Computed values

[GGA-PBEsol] CaBe2Ge2-type ThNi₂P₂, (100) slab, 10.2 Å slab: electronic DOS in a window of about ±0.2 eV centered on the Fermi energy = 0.533 states/eV per atom